DFT results

We ran PBEsol on HSE06 geometries on a nearest-neighbor S_As–V_Ga pair in cubic GaAs (charge 0, spin 1, about Cs symmetry, nucleus: Ga with 4 As at 2.46 to 2.48 Å, 4.5 Å from the atom with the most spin, mean of 2 alike) (remark: the ground state is unsure; the isotropic part lacks core polarization) and found that its isotropic ⁶⁹Ga hyperfine coupling a is 17.1 MHz and its axial ⁶⁹Ga hyperfine coupling b (A∥ = a + 2b) is 3.78 MHz.

When a nearest-neighbor Te_P–H_i pair in cubic GaP (charge +1, spin 1/2, about Cs symmetry, nucleus: Ga with 4 P at 2.34 to 2.38 Å and 1 H at 2.56 Å, 3.92 Å from the atom with the most spin, mean of 2 alike) is calculated with r²SCAN on HSE06 geometries (remark: this charge is never the stable one; the isotropic part lacks core polarization; in a test radical the isotropic part was over 25% off the all-electron value), the isotropic ⁶⁹Ga hyperfine coupling a is 234 MHz and the axial ⁶⁹Ga hyperfine coupling b (A∥ = a + 2b) is 9.17 MHz.

We ran HSE06 hybrid DFT on the Ru_Ga defect in wurtzite GaN (charge +2, spin 1/2, about Cs symmetry, nucleus: Ga with 4 N at 1.93 to 2.03 Å, 3.26 Å from the atom with the most spin) (remark: the isotropic part lacks core polarization) and found that its isotropic ⁶⁹Ga hyperfine coupling a is 9.60 MHz and its axial ⁶⁹Ga hyperfine coupling b (A∥ = a + 2b) is 6.30 MHz.

We ran HSE06 hybrid DFT on a nearest-neighbor Fe_Ga–Li_Ga pair in monoclinic Ga2O3 (charge 0, spin 5/2, on the Ga site with 4 O at a mean 1.84 Å and the Ga site with 6 O at a mean 2.00 Å, about C1 symmetry, nucleus: Ga with 6 O at 1.92 to 2.09 Å, 5.61 Å from the atom with the most spin) (remark: the isotropic part lacks core polarization) and found that its isotropic ⁶⁹Ga hyperfine coupling a is -12.4 MHz and its axial ⁶⁹Ga hyperfine coupling b (A∥ = a + 2b) is -0.17 MHz.